Calculated properties

In-Zn-O in the amorphous phase (In:Zn at. ratio 1:1), In atom (bonded to 6 O; to 5 O without the defect; 3.77 Å from the defect) at an O vacancy (charge +2; the missing O was bonded to 3 In and 1 Zn; nearest metals In at 2.0 Å, Zn at 2.2 Å, In at 2.4 Å, In at 2.5 Å and In at 3.5 Å) by r²SCAN (remark: not checked against measurements; a learned potential made the glass; without the cell's charged background, about 0.2 eV higher per unit of positive charge; with the core hole its sign may differ) => initial-state In 1s binding energy relative to the average for indium in the defect-free film -0.09 eV, initial-state In 1s core-level shift (CLS) from the same atom's binding energy in the pristine structure -0.18 eV
near-interface V_O at Si(001)/SiO2, interface model 2, 1.4 Å into the Si from interface 1, total charge 0, reaction: Si-Si + HCl → Si-Cl + H-Si by HSE (remark: one path at one site in one model; may include a change elsewhere in the stack; not checked against measurements) => barrier for the forward reaction 1.54 eV, reverse activation energy 1.46 eV, reaction energy (negative = exothermic) 0.08 eV
TiN(100) with P in subsurface interstitial sites, 1.4 P atoms/nm², lowest-energy site 2.15–4.3 Å below the surface by rev-vdW-DF2 (remark: metastable, as a structure with a displaced host atom lies over 1 eV lower) => vertical position of P above the clean surface's outermost atoms -3.13 Å, P–N nearest-neighbour distance 1.66 Å, P–Ti nearest-neighbour distance 2.12 Å, P Bader charge 0.28 e
La2O3(0001) (hexagonal, hydroxylated, 10.0 OH/nm²), Zr atom (in Cl3Zr; bonded to 3 Cl, and to 3 O of the surface) of the adsorbed product of the step O-H* + ZrCl4 → O-ZrCl3* + HCl, adsorption density 0.83 nm⁻² by PBEsol ΔSCF on r²SCAN+rVV10 geometries (remark: not checked against measurements; one of several forms of this termination; the surface is metastable, as it has a lower form; the product may have lower forms; a little less sure, as it converged slowly; less sure for a transition metal in a compound) => Zr 3d5/2 binding energy shift relative to Zr bonded to 4 Cl in gas-phase ZrCl4 -3.87 eV
monoclinic HfO2 (P21/c), Sc on Hf's site next to Y on Hf's site, in its lowest form at each charge by HSE (remark: not checked against measurements) => lowest eigenvalue of the elastic dipole tensor in charge state 0 (positive for lattice expansion) 5.2 eV, P2 (q = 0), elastic dipole tensor eigenvalue with P1 ≤ P2 ≤ P3 (positive for expansion) 9.8 eV, elastic dipole tensor, max. principal value (q = 0, > 0 for expansion) 16.0 eV
O vacancy with added 2 F near the interface of nitrided SiO2 on the polar faces of 4H-SiC, depth 0.9 Å in the nitrided amorphous SiO2 from interface 1 with the Si-face (0001) 4H-SiC by r²SCAN (remark: one site in one model; shallow levels aren't counted) => charge state stable throughout the bandgap of 4H-SiC 0.00 e
amorphous In-Ga oxide (In:Ga = 2:1), Ga atom (bonded to 4 O; 2.64 Å from the defect) at interstitial H (charge +1; as a hydroxyl; nearest metals In at 2.5 Å, In at 2.6 Å, Ga at 2.6 Å, In at 3.0 Å and In at 3.3 Å) by r²SCAN (remark: not checked against measurements; a learned potential made the glass; without the cell's charged background, about 0.2 eV higher per unit of positive charge; with the core hole its sign may differ) => initial-state Ga 1s binding energy relative to the average for gallium in the defect-free film -0.28 eV, initial-state Ga 1s core-level shift (CLS) from the same atom's binding energy in the pristine structure 0.07 eV
cubic scandia, zirconium substituting for scandium, Sc site with O coordination number 6 and average bond distance 2.12 Å, supercell moment 0 μB for charge +1, 1 μB for charge 0 by DD-r²SCAN (remark: one charge is never the lowest (negative U); such values missed their lab check) => Franck–Condon energy EFC in final charge state +1, from the ground-state geometry of initial charge state 0 1.42 eV, Huang–Rhys factor in charge state +1, starting from the geometry of charge state 0 31, effective vibrational energy ħΩ of the charge +1 state along the +1/0 configuration coordinate 41 meV, effective vibrational energy ħΩ of the charge 0 state along the +1/0 configuration coordinate 39 meV, emission linewidth at 0 K for hole capture by the 0 charge state 0.63 eV
NbSi2 (niobium disilicide) (P6_222), freestanding [10-10]-oriented nanowire, 0.82 nm in diameter,, 30-atom Nb10Si20 repeat unit by PBEsol on rescaled r²SCAN geometries (remark: its moments gain little, and may vanish with more k-points) => maximum atomic magnetic moment 0.10 μ_B, minimum atomic magnetic moment m_min (negative when opposite to the largest moment) 0.00 μ_B, signed sum of atomic magnetic moments in the 30-atom cell 0.74 μ_B
S on the Co site at the CSL interface between Si-terminated CoSi2(111) and Ta-terminated TaN(0001) in the WC structure, substituting on the most compressed Co site, one solute atom per 0.86 nm², matched at 7:12 surface cells, rotated by 10.9°, TaN strained by -2.2% and -2.2% by r²SCAN (remark: not checked against measurements; an idealized interface, with no sites tried inside the TaN) => energy of the segregated solute minus that of the solute on a substitutional site in bulk CoSi2 0.75 eV
Ta2AlC (P6_3/mmc), vacancy-mediated migration of titanium, begun from Ti on an Al site and an Al vacancy, lowest pair configuration with Ti relocated to an Ta site by PBEsol on r²SCAN geometries (remark: the same calculation in r2SCAN missed its lab check; diffusion in real samples may be far faster) => Q with thermal equilibrium vacancies (relative to bulk Al) 4.18 eV
layered h-Al0.75Sc0.25N (constrained flat) doped with 4.17 cat.% Si and with C on 4.17% of the anion sites, σ = 0, single SQS configuration, Al34Sc12Si2C2N46 by r²SCAN+rVV10 => N effective coordination number 4.5, mean bond distance of N to its bonded neighbours 1.990 Å, C effective coordination number 4.9, mean bond distance of C to its bonded neighbours 1.970 Å
splitting of chemisorbed SiF2N(CH3)2 into adsorbed SiFN(CH3)2 and a fluorine adatom on Si-terminated Mo5Si3(110) by rev-vdW-DF2 => Si-F bond length in the transition state (breaking bond) 1.78 Å, transition-state imaginary-mode wavenumber with immobile slab atoms, sign dropped 82 1/cm, total net Bader charge of the adsorbed species in the TS geometry -0.42 e, zero-point energy contribution to the forward activation barrier -0.06 eV
zinc-blende indium(III) phosphide (F-43m), phosphorus antisite on the indium site, charge +1, spin 1/2, about C3v symmetry, nucleus: In with 4 P at 2.54 to 2.61 Å, 6.44 Å from the atom with the most spin, mean of 3 alike by HSE (remark: its structure isn't quite that of the measured centre; the isotropic part lacks core polarization) => smallest-magnitude principal value of the ¹¹⁵In hyperfine tensor 91.8 MHz, intermediate-magnitude principal value of the ¹¹⁵In hyperfine tensor 93.9 MHz, ¹¹⁵In hyperfine A-tensor eigenvalue with the largest absolute value 109 MHz
Cu(111) (clean surface), Co atom (bonded to 5 C, and to Cu of the surface; one of 2 alike) of intact adsorbed Co2(CO)8, adsorption density 1.14 nm⁻² by RPBE ΔSCF on r²SCAN+rVV10 geometries (remark: not checked against measurements; at best metastable, as a reacted form is lower; less sure for a transition metal in a compound) => work-function-corrected Co 2p3/2 BE shift (adsorbate-free surface Φ added) relative to Co bonded to 5 C and Co in gas-phase Co2(CO)8 -2.91 eV
Si–N bond-breaking reaction between NH2O⁻ and a cluster mimicking silicon nitride (Si(NH2)3-N(SiH3)2) under aqueous conditions, explicit solvation by 3 further H2O, 1 mol dm⁻³ etchant, by an associative mechanism by PBE0-D3(BJ)/SMD//B3LYP-D4 (remark: this method missed its lab check) => Gibbs free energy of the product complex relative to the separated reactants at 25 °C -7.7 kJ/mol
isolated Nb adatom at the A step of stepped Os(0001) (square microfacet) by transition-state theory on RPBE with r²SCAN+rVV10's prefactor (remark: the same calculation in r2SCAN+rVV10 missed its lab check on barriers) => downhill hop rate across the step edge, per path, 25 °C 0.00040 s⁻¹, downhill hop rate across the step edge, per path, 100 °C 0.62 s⁻¹, downhill hop rate across the step edge, per path, 250 °C 2700 s⁻¹, downhill hop rate across the step edge, per path, 400 °C 280000 s⁻¹
ScAl (Pm-3m), vacancy-mediated migration of chromium, on the Al sublattice, in a pair with one Al vacancy by optB86b-vdW on r²SCAN geometries (remark: not checked against measurements) => impurity–vacancy binding energy (positive if attractive) -0.09 eV
OH-terminated α-cristobalite SiO2(101) with 4.9 single Si-OH groups per nm², band of the torsion of OH bonded to Si (the 2nd highest in wavenumber of 3 such; one mode per cell) at the reacting site after the step Si-O-H* + HfCl4 → Si-O-HfCl3* + HCl (earlier: SiCl4 binds at O-H and loses Cl as HCl, then H2O replaces the grafted group's Cl with OH, releasing HCl (three times)), 1.6 nm² surface cell by r²SCAN+rVV10 (remark: such values missed their lab check in r2SCAN+rVV10; the product may have lower forms; less sure, as it couples to atoms that were held) => vibrational frequency in the harmonic approximation 580 1/cm, harmonic band position after H → D exchange 426 1/cm
monoclinic ZrO2 (P21/c), F on O's site next to interstitial F, charge +1, spin 1/2, on the O site with 3 Zr at a mean 2.09 Å, about C1 symmetry, nucleus: Zr with 7 O at 2.06 to 2.27 Å, 2.16 Å from the atom with the most spin by DD-PBE0 on HSE06 geometries (remark: the isotropic part lacks core polarization) => b(⁹¹Zr) (axial hf coupling, A∥ = a + 2b) -0.53 MHz
diamond(100)-(2×1), with one H on each dimer atom, etch step (*C)2(*CH)CH + HF(g) → (*C)(*CH)CHF + *CH (HF breaking the C-C back bond), cell area 1.01 nm² by transition-state theory on HSE06-D3(BJ)//r²SCAN+rVV10 with a ωB97M-V cluster correction (remark: r2SCAN+rVV10 missed its lab check on barriers) => log10 of the reaction rate per free site in s⁻¹ from the gas phase at 1 Torr and 25 °C -76.8, log10 of the reaction rate per free site in s⁻¹ from the gas phase at 1 Torr and 250 °C -42.7, log10 of the reaction rate per free site in s⁻¹ from the gas phase at 1 Torr and 600 °C -24.5, log₁₀[k(25 °C)/s⁻¹] for reaction from the adsorbed complex -70.3
heavily doped GaAs (F-43m) with 3.12% substitution of As by Sn ([Sn] = 6.9×10²⁰ cm⁻³), periodically doped with neutral impurities, r2SCAN cell parameters from before doping, excluding SOC by LAK on r²SCAN geometries (remark: the same calculation in HSE06 missed its lab check) => ΔEBM (pristine host, rigid-band model, equal hole density) 0.415 eV, optical m* (undoped host, RBA, same hole density p) 0.426 m₀, rigid-band unscreened plasma energy of the pristine host at equal hole density 1.49 eV
H-passivated Si(100)-2×1 surface made up of H–Si–Si–H dimers, band of the Si-H stretch of SiH bonded to three Si (the 2nd highest in wavenumber of 3 such; 2 modes per cell) at the reacting site after the step Si-H* + Ir(acac)3 → Si-Ir(acac)2* + Hacac, 1.2 nm² surface cell by r²SCAN+rVV10 (remark: the product may have lower forms) => mean bond distance of the stretching bonds 1.485 Å, axial component of the bond's Cartesian interatomic force constant 16.5 eV/Å²
Al2SiO5 in the amorphous state, reaction Si-O + H2 → Si-H + H-O of one molecule with one Si-O bond, at one typical 1.62 Å bond of the attacked SiO5 unit, leaving O shared by 1 Si and 2 Al, its other bonds at 93° and 132° to this one by transition-state theory on r²SCAN+rVV10 (remark: not checked against measurements; a learned potential made the glass; other bonds change too; the search is unsure in glasses with a metal; rough, as the saddle's unstable mode wasn't resolved; the attacked bond doesn't fully break; no tunnelling or back reaction) => base-10 logarithm of the unimolecular rate constant in s⁻¹ for reaction of the pre-reactive complex at 400 °C -7.4, log10 of the reaction rate per bond in s⁻¹ at 400 °C, in equilibrium with the gas at 1 bar -15.0, base-10 logarithm of the unimolecular rate constant in s⁻¹ for reaction of the pre-reactive complex at 900 °C 0.5, log10 of the reaction rate per bond in s⁻¹ at 900 °C, in equilibrium with the gas at 1 bar -6.0
HfZrO4 (P-1), Pd on Hf's site, an ordered alloy by r²SCAN => distance between Pd and its nearest neighbor O in the -2 charge state 1.97 Å, off-centre displacement of the Pd atom at charge -2 0.79 Å, distance between Pd and its nearest neighbor O in the -3 charge state 2.06 Å, off-centre displacement of the Pd atom at charge -3 0.79 Å, distance between Pd and its nearest neighbor O in the -4 charge state 1.96 Å, off-centre displacement of the Pd atom at charge -4 1.28 Å
reaction Al(N(CH3)2)3* → Al(N(CH3)2)2* + N(CH3)2* on Al-terminated Ni2Al3(10-11) by rev-vdW-DF2 (remark: this method missed its lab check) => activation energy (Ea) relative to the adsorbed reactant state 0.89 eV, ETS relative to the gas-phase reactant -2.27 eV
B1 magnesia, complex of sodium substituting for magnesium and lithium substituting for magnesium, energetically preferred configuration in each charge state by r²SCAN (remark: the pair may not be bound; not checked against measurements) => relaxation volume for q = -2, EF at the VBM 7.2 Å^3, charge-state -2 relaxation volume, Fermi level pinned to the conduction band edge -12.4 Å^3, minimum dE_f/dε over defect orientations for biaxial tensile strain in the (001) plane, q = -2, EF at the VBM -109 meV/%, upper bound over defect orientations of the formation energy change per unit tensile biaxial strain in the (001) plane, charge -2, Fermi level at VBM -101 meV/%, dE_f/dε for uniaxial stress ∥ [110] (ε > 0 in tension, q = -2, EF = E_VBM, min. over orientations) -56 meV/%, strain coefficient of the formation energy (tension positive) for uniaxial loading along [110] with free lateral relaxation, most positive over orientations, charge -2, Fermi level at EV -48 meV/%
polar orthorhombic (Pca21) HfO2 with Ba on 6.25% of the cation sites and compensating vacancies on 3.12% of the O sites, clamped to the polar phase's (001) plane at +2% biaxial strain, in its own lowest orientation, one quasi-random Hf30Ba2O62 cell by r²SCAN+rVV10 => Ba effective coordination number 6.7, mean bond distance of Ba to its bonded neighbours 2.615 Å, Hf effective coordination number 6.4, mean bond distance of Hf to its bonded neighbours 2.129 Å, O effective coordination number 3.2, mean bond distance of O to its bonded neighbours 2.130 Å
In-Zn-O in the amorphous phase (In:Zn at. ratio 5:1), O atom (bonded to 3 In and 1 Zn; 3.66 Å from the defect) at interstitial H (charge +1; as a hydroxyl; nearest metals In at 2.6 Å, In at 2.7 Å, In at 2.8 Å, In at 2.9 Å and In at 3.0 Å) by LAK on r²SCAN geometries (remark: such values missed their lab check; a learned potential made the glass) => ¹⁷O quadrupole coupling constant (C_Q) -1.87 MHz
V_Si near the Si4O5N2/Si(001) interface, Δz = 5.1 Å into Si from interface 1, site with coordination 4 (all Si) by HISS (remark: one site in one model; a nearby site is lower; a lower state of another sort isn't counted; the same calculation in HSE06 missed its lab check) => E(0/-1) − EV, with EV of Si 1.39 eV
In-Zn-O in the amorphous phase (In:Zn at. ratio 1:2), Zn atom (neighbours O at 1.92, 1.97, 2.20 and 2.48 Å; H at 1.66 Å; nearest metal Zn at 2.75 Å; 1.66 Å from the defect) at an O vacancy holding one H (charge +1; as H on metal; the missing O was bonded to 5 Zn; nearest metals Zn at 1.9 Å, Zn at 2.0 Å, Zn at 2.1 Å, Zn at 2.4 Å and Zn at 2.5 Å) by HSE06 on r²SCAN geometries (remark: such values missed their lab check; a learned potential made the glass) => C_Q (e²qQ/h) of ⁶⁷Zn 29.6 MHz, quadrupolar asymmetry parameter ηQ 0.45
Al on Si's site near the interface of SiO2 on the polar faces of Al0.25Ga0.75N, 2.4 Å into the amorphous SiO2 from interface 1, the metal face, (0001), of Al0.25Ga0.75N against SiO2, at a site bonded to 4 O by r²SCAN (remark: one site in one model; shallow levels aren't counted) => charge state with the lowest formation energy at every Fermi level in the Al0.25Ga0.75N gap -1 e